Computed values

Al7P3As4 (space group R3m), neutral Al vacancy (site 1 of 7), 56-atom cell, from the pure elements; BEEF-vdW (remark: doubtful: it includes the strain energy of another functional's geometry); formation enthalpy 3.75 eV
Mn2FeCo (space group R3m), (11-20) surface, 3.6 Å film; PBEsol+DMFT; maximum dynamically screened moment of a d shell in the paramagnetic state 3.587 Bohr magnetons; max. instantaneous d moment 3.735 Bohr magnetons
trigonal Zn2PtY3 (space group P-3m1), (10-10) slab, 8.5 Å film; MS-B86bl; density of states within about 0.2 eV of the Fermi energy 0.772 states/eV per atom
trigonal ordered Cd0.5Hg0.5Te (space group P3m1); r2SCAN; formation energy per atom -0.37 eV/atom
tetragonal CrTi2Zr2N5 (space group I4/mmm), (1 1 0) slab, 6.6 Å film; r2SCAN; density of states within about 0.2 eV of the Fermi energy 0.307 states/eV per atom; spin polarization near the Fermi level 5.78 %; largest atomic spin magnetic moment 3.088 Bohr magnetons
rhombohedral CuGeAsS (space group R3m); r2SCAN; mean atomic volume 20.0 Å³/atom
tetragonal Sr5Ge3 (space group I4/mcm), arsenic incorporated on the germanium sublattice (9-fold site), 1 in 12; HSE06; density of states within about 0.4 eV of the Fermi energy 0.207 states/eV per atom
triclinic InAg3La3 (space group P-1), neutral boron interstitial defect, 28-atom cell, from the pure elements; SevenNet-l3i5 (machine-learned potential); formation enthalpy 0.64 eV
CaBi2F8, (100) film, about 8 Å thick (on the ordered crystal's own axes), with H for the outermost F; HISS; calculated bandgap energy 4.35 eV
orthorhombic SnMgPAs (space group I2_12_12_1), tellurium incorporated on the arsenic sublattice, 1 in 8; r2SCAN; a-axis lattice constant 5.941 Å; b-axis lattice constant 6.077 Å; lattice constant c 11.88 Å; average distance from the dopant site to its 4 nearest neighbors 2.835 Å; relative variation of the volume per atom 1.974 %
triclinic PtSn3SSe7 (space group P1), chlorine incorporated on the selenium sublattice (site 7 of 7), 1 in 14; HSE06 (remark: doubtful: it includes the strain energy of another functional's geometry); substitution energy E_sub -0.30 eV
tetragonal Nb5S2 (space group I4/mmm), (1 1 0) slab, 7.1 Å film; BLYP; work function φ 3.53 eV
orthorhombic CuAg6Au5 (space group Immm), neutral gold-site vacancy (site 3 of 3), 36-atom cell; r2SCAN+SOC; density of states within about 0.4 eV of the Fermi energy 0.264 states/eV per atom
hexagonal Ti3Hf3Ge2Si (space group P-62m); r2SCAN+SOC; density of states within about 0.2 eV of the Fermi energy 0.479 states/eV per atom
Hf4Ru3Ir (space group I4/mmm), (100) surface, 4.6 Å film; HSE06; density of states within about 0.2 eV of the Fermi energy 0.457 states/eV per atom
YLuNi2In4 (space group Amm2); MACE-MPA-0 (machine-learned potential); G_VRH 32.12 GPa; Young's modulus (Voigt–Reuss–Hill average) 84.29 GPa; highest Γ-point phonon frequency of the simulation cell 179.0 cm^-1; mixing energy relative to YNiIn2 and LuNiIn2 in the Cmcm structure 2.438 meV/atom; VRH Poisson's ratio 0.312; longitudinal wave velocity of the polycrystalline aggregate 3.720 km s⁻¹
CuAlSnSe4 (space group Imma), neutral Sn-on-Cu antisite, 28-atom cell, from the pure elements; r2SCAN+rVV10; formation enthalpy 1.79 eV
trigonal Ba2H3I (space group P-3m1), neutral barium-site vacancy, 24-atom cell; r2SCAN0; calculated largest energy gap near the Fermi level 4.568 eV; calculated electronic gap between occupied and empty levels 4.568 eV
Zr4AsN2S (space group P-6m2), neutral Zr vacancy (site 1 of 2), 32-atom cell, from the pure elements; r2SCAN+SOC (remark: doubtful: it includes the strain energy of another functional's geometry); formation enthalpy 1.89 eV
monoclinic ordered Mg0.25Zn0.75S0.25Te0.75 (space group Pm); PBEsol; bulk modulus K 50 GPa
rhombohedral InYSe3 (space group R3m), iodine incorporated on the selenium sublattice (next to 1 In), 1 in 21; r2SCAN+rVV10+SOC (remark: doubtful: it includes the strain energy of another functional's geometry); substitution energy E_sub 0.32 eV
tetragonal Ti6C2N (space group P4_2/mnm); LDA (remark: doubtful: it includes the strain energy of another functional's geometry); formation energy per atom -1.03 eV/atom
TiSn2PtSe8 (space group P2/m), neutral Pt-on-Se antisite (next to 2 Sn and 1 Ti), 24-atom cell; BEEF-vdW; density of states within about 0.4 eV of the Fermi energy 0.235 states/eV per atom
Zn4STe3 (space group I-42m); SOGGA; m_e* 0.09 mₑ
tetragonal Al5Ir (space group I4/mcm), neutral hydrogen interstitial defect, 24-atom cell; r2SCAN; density of states within about 0.4 eV of the Fermi energy 0.237 states/eV per atom
rhombohedral Al2Ga2NP3 (space group R3m), (11-20) slab, 7.3 Å film; r2SCAN; E_vac − E_CBM 3.81 eV
tetragonal lithium hexafluoroplatinate(IV) (Li2PtF6) (space group P4_2/mnm), (1 0 0) slab, 7.0 Å film; HSE06 (remark: doubtful: it includes the strain energy of another functional's geometry); surface energy per unit area 1.24 J m-2
monoclinic Co5Cr (space group C2/m), (1 0 0) slab, 11.0 Å film; PBEsol (remark: doubtful); density of states within about 0.2 eV of the Fermi energy 1.422 states/eV per atom; spin polarization near the Fermi level -41.95 %; largest atomic spin magnetic moment 1.393 Bohr magnetons
KRhSe2 (space group R3m); r2SCAN; mean atomic volume 23.0 Å³/atom
PtSc, (110) surface slab, about 14 Å thick, with Pd for the outermost Pt; HSE06; calculated bandgap energy 0.00 eV
hexagonal AlLa6Sb2 (space group P-62m), (10-10) slab, 7.3 Å film; HSE12 (remark: doubtful: it includes the strain energy of another functional's geometry); surface energy per unit area 0.83 J m-2
MgCd3Te4 (space group Amm2), Bi substituting for Cd (site 1 of 2), 16.7% Bi; B1WC; calculated electronic gap between occupied and empty levels 0.000 eV